{"compound": "wurtzite GaN", "system": "B_Ga–Fe_Ga, charge +1, spin 3, about C1 symmetry, nucleus: Ga with 4 N at 1.93 to 1.94 Å, 4.49 Å from the atom with the most spin", "method": "PBEsol on HSE06 geometries", "remark": "a state with opposed spins is lower; not HSE06's ground state", "CQ(⁶⁹Ga) [MHz]": 10.9, "Voronoi atomic spin population ρ [electrons]": -0.001}
{"compound": "monoclinic Ga2O3", "system": "Li_Ga–Li_Ga, charge -1, spin 1/2, on the Ga site with 4 O at a mean 1.84 Å and the Ga site with 4 O at a mean 1.84 Å, about C2 symmetry, nucleus: Ga with 6 O at 1.94 to 2.10 Å, 1.94 Å from the atom with the most spin, mean of 2 alike", "method": "DD-PBE0 on HSE06 geometries", "CQ(⁶⁹Ga) [MHz]": 13.8, "Voronoi atomic spin population ρ [electrons]": -0.003}